SrLa2P (R3m), (11-20) surface, 4.1 Å film by HSE -> work function φ 2.43 eV
TaMn intermetallic (Pm-3m), (1 1 0)-oriented surface, 6.4 Å slab by r²SCAN -> work function φ 4.71 eV
ordered Hf0.8Ti0.2S0.2Se1.8, neutral Hf-site vacancy (V_Hf) (site 1 of 4) in a sheet, 30-atom supercell by GGA-PBEsol (remark: doubtful) -> work function φ 5.66 eV
HfTiSe2Te2 (Cm), sheet, 2 layers by LDA -> work function φ 5.29 eV
Sc6PAs5(0 1 0) surface (C2/m), 11.4 Å slab by GGA-PBEsol -> work function φ 4.31 eV
PtTaS2Se2 (Cm), atomically thin sheet, thickness of 2 layers by HSE06+D3(BJ) (remark: doubtful) -> work function φ 4.72 eV
tetragonal U3Si(1 0 1) surface, 4.8 Å slab by r2SCAN+SOC -> work function φ 3.65 eV
Sc6Ga2N (Fm-3m), (111) surface, 5.0 Å film by HSE -> work function φ 4.05 eV
Ti2Cu3Al intermetallic (Cmmm), (0 1 0)-oriented surface, 19.0 Å slab by AM05 -> work function φ 3.29 eV
iron cobalt germanide (Fe2Co3Ge) (P-3m1), (10-10)-oriented surface, 13.8 Å slab by HISS -> work function φ 3.72 eV
LaAt3, Se substituting for At (2-fold site) in a sheet, 1 in 24 by HSE -> work function φ 5.86 eV
ScPdAuAg intermetallic (I-4m2), (1 0 0)-oriented surface, 8.0 Å slab by r2SCAN+D3(BJ) -> work function φ 4.17 eV
calcium platinum silicide (CaPtSi) (P2_13), (0 0 1)-oriented surface, 6.3 Å slab by HSEsol -> work function φ 3.87 eV
barium copper oxide (Ba3Cu2O6) (I4/mmm), (1 0 1)-oriented surface, 11.5 Å slab by GGA-PBEsol -> work function φ 4.59 eV
IrRh3 (Pm-3m), (111) surface, 6.6 Å film by HSE12s -> work function φ 4.91 eV
Ba3Sr2Ca intermetallic (Cmmm), (1 0 0)-oriented surface, 6.6 Å slab by HSE -> work function φ 2.35 eV
barium palladium phosphide (BaPdP) (P-6m2), (11-20)-oriented surface, 6.2 Å slab by HSE -> work function φ 2.71 eV
titanium zirconium molybdenum selenide (Ti2ZrMoSe8) (C2/m), atomically thin sheet, thickness of 2 layers by r2SCAN+rVV10 -> work function φ 5.62 eV
PdCd, (110) film, about 11 Å thick, with Ag for the outermost Cd by GGA-PBEsol -> work function φ 4.86 eV
Zr3Ti2Ag intermetallic (P4/mmm), (1 1 0)-oriented surface, 8.7 Å slab by HSE -> work function φ 3.91 eV
Hf3MnIr2 intermetallic (P4/mmm), (1 1 0)-oriented surface, 6.9 Å slab by GGA-PBEsol -> work function φ 4.23 eV
La4InGa3 (R-3m), (11-20) surface, 8.0 Å film by r²SCAN (remark: doubtful: the cell's symmetry or starting geometry may have kept it from a lower structure) -> work function φ 3.24 eV
barium calcium silicide (BaCaSi) (Pnma), (0 1 0)-oriented surface, 5.0 Å slab by GGA-PBEsol -> work function φ 2.03 eV
PrSn3, (111) film, about 8 Å thick, with In for the outermost Sn by GGA-PBEsol -> work function φ 3.81 eV
Hf2CoNi6 intermetallic, slab cut parallel to the (001) plane, ~12 Å thick, indexed on the ordered crystal's axes by GGA-PBEsol -> work function φ 5.00 eV
Sc3SiN (P4/mbm), (100) surface, 9.1 Å film by r²SCAN -> work function φ 2.42 eV
Ti4C3O(11-20) surface (R-3m), 7.6 Å slab by HSE -> work function φ 3.34 eV
YCo2Ga2 intermetallic (I4/mmm), (1 0 0)-oriented surface, 8.0 Å slab by LDA -> work function φ 4.44 eV
Mg4YPt2 intermetallic (P4_2/mnm), (0 0 1)-oriented surface, 8.9 Å slab by r²SCAN -> work function φ 3.84 eV
hafnium vanadium tin sulfide (Hf2VSnS8) (P2/m), atomically thin sheet, thickness of 2 layers by vdW-DF-C09 -> work function φ 6.00 eV
Hf3N (R-3c), (11-20) surface, 11.0 Å film by MVS -> work function φ 3.37 eV
Ta3CSe3, atomically thin sheet by r2SCAN+D3(BJ) -> work function φ 4.78 eV